Simulation summary

compound & symmetry & theory & modulus of elasticity in shear [GPa] & modulus of elasticity [GPa] \\
\hline
L10 NiFe & - & r²SCAN & 83 & 219 \\
SiAs$_{4}$Se$_{8}$ & C2 & r2SCAN+rVV10 & 4 & 11 \\
Bi2GeO5 & Pnma & r2SCAN+rVV10 & 40 & 103 \\
CrSb$_{2}$S$_{4}$Br & C2/m & r²SCAN & 19 & 46 \\